Simulation summary

[TeO2F(OH)]²⁻ in aqueous solution, SS-4 geometry, singlet spin state by ωB97M-V/SMD//B3LYP-D4 with no outer waters → intrinsic atomic orbital charge on Te 1.95 e, intrinsic atomic orbital charge on the F ligand -0.81 e, intrinsic atomic orbital charge on the hydroxide ligand -0.66 e, mean intrinsic atomic orbital charge per oxo ligand -1.24 e, intrinsic atomic orbital charge on the most positive H 0.367 e